At the r2SCAN level, the (10-11) surface plane of rhombohedral Mo3N2 (R-3m) (4.9 Å film) shows a surface energy γ of 2.46 J/m2.
According to r2SCAN+rVV10, the (10-11) surface plane of rhombohedral Rh2NiAl4 (R-3m) (14.1 Å film) has a work function Φ of 4.23 eV.
According to r2SCAN, the (10-10) surface plane of trigonal ordered Si0.5Sn0.5 (P-3m1) (3.7 Å film, hydrogen-capped) has an electron affinity (EA) of 3.24 eV.
At the r2SCAN level, BaTa2O6 (C2/m) (remark: doubtful) shows a direction-averaged hole mass mh (harmonic mean) of 1.321 m0.